Calculated properties

We ran HSE06 on r2SCAN+rVV10 geometries on cation–anion co-doped tetragonal Hf0.5Zr0.5O2 (P42/nmc) with Sc on 3.12% of cation sites and H on 1.56% of anion sites (stress-free, one quasi-random Zr16Hf15ScO63H cell) (remark: not checked against measurements) and found that its HOMO energy relative to the polar Pca2_1 phase, anion-aligned is 0.12 eV and its anion-aligned conduction band edge, with the polar Pca21 phase's conduction band edge as zero is 0.08 eV.

We ran HSE06 on r2SCAN+rVV10 geometries on Ba-substituted m-phase Hf0.75Zr0.25O2 (P21/c) with a Ba cation fraction of 3.12% and a compensating O-vacancy fraction of 1.56% (stress-free, one quasi-random Hf23Zr8BaO63 cell) (remark: not checked against measurements) and found that its HOMO energy relative to the polar Pca2_1 phase, anion-aligned is 0.05 eV and its anion-aligned conduction band edge, with the polar Pca21 phase's conduction band edge as zero is 0.11 eV.

When P42/nmc tetragonal HfO2 containing 3.12% aluminum and 3.12% vanadium on the metal sites (stress-free, one quasi-random Hf30AlVO64 cell) is calculated with HSE06 on r2SCAN+rVV10 geometries (remark: not checked against measurements; the tetragonal cell is distorted, and is tetragonal only on average), the HOMO energy relative to the polar Pca2_1 phase, anion-aligned is -0.11 eV and the anion-aligned conduction band edge, with the polar Pca21 phase's conduction band edge as zero is 0.55 eV.

We ran HSE06 on r2SCAN+rVV10 geometries on ZrO2 in the antipolar Pbca structure, dual-substituted on the cation sublattice with 6.25% Ca and 6.25% Mo (stress-free, one quasi-random Zr28Ca2Mo2O64 cell) (remark: not checked against measurements) and found that its HOMO energy relative to the polar Pca2_1 phase, anion-aligned is -0.08 eV and its anion-aligned conduction band edge, with the polar Pca21 phase's conduction band edge as zero is -0.09 eV.

When HfO2 in the antipolar Pbca structure, dual-substituted on the cation sublattice with 6.25% Sr and 12.5% Nb (stress-free, one quasi-random Hf26Nb4Sr2O64 cell) is calculated with HSE06 on r2SCAN+rVV10 geometries (remark: not checked against measurements), the HOMO energy relative to the polar Pca2_1 phase, anion-aligned is 0.47 eV and the anion-aligned conduction band edge, with the polar Pca21 phase's conduction band edge as zero is -0.16 eV.

We ran HSE06 on r2SCAN+rVV10 geometries on antipolar orthorhombic (Pbca) ZrO2 with N on 3.12% of the anion sites and H on 3.12% of the anion sites (stress-free, Zr32O60N2H2 cell) (remark: not checked against measurements) and found that its HOMO energy relative to the polar Pca2_1 phase, anion-aligned is -0.03 eV and its anion-aligned conduction band edge, with the polar Pca21 phase's conduction band edge as zero is -0.18 eV.